thermal ALD of ZrSi2 on Si-terminated ZrSi2(021) (axes c < a < b) from ZrI4, then Si2Cl6, then H2, doses: 10 Pa for 2 s then 100 Pa for 10 s then 100 Pa for 10 s, with 5 s purges / a mean-field microkinetic model on rev-vdW-DF2 (worse than guessing on published processes) (remark: this model missed its lab check; some by-products' volatility is assumed; no growth of ZrSi2; that may be false, as this functional puts deposition too far uphill) / net growth per cycle of silicon at a deposition temperature of 100 °C: 0.0065 atoms/nm² / net growth per cycle of zirconium at a deposition temperature of 100 °C: 0.00 atoms/nm² / net growth per cycle of silicon at a deposition temperature of 200 °C: 0.0092 atoms/nm² / net growth per cycle of zirconium at a deposition temperature of 200 °C: 0.00 atoms/nm² / net growth per cycle of silicon at a deposition temperature of 400 °C: 0.11 atoms/nm² / net growth per cycle of zirconium at a deposition temperature of 400 °C: 0.056 atoms/nm²
thermal ALD of TiSi2 on Si/Ti-terminated C54-TiSi2(131) (axes a < b < c) from TiCpCl3, then SiH3Cl, doses: 10 Pa for 2 s then 100 Pa for 10 s, with 5 s purges / a mean-field microkinetic model on r²SCAN+rVV10//rev-vdW-DF2 (worse than guessing on published processes) (remark: this model missed its lab check; the model has no sink for the precursor's carbon, so any that stays limits growth; saturation is unsure, as dense layers rebuild the surface; no growth of TiSi2, with solid SiC favoured; that may be false, as this functional puts deposition too far uphill; not yet steady) / net growth per cycle of silicon at a deposition temperature of 400 °C: 0.0088 atoms/nm² / net growth per cycle of titanium at a deposition temperature of 400 °C: 0.00 atoms/nm²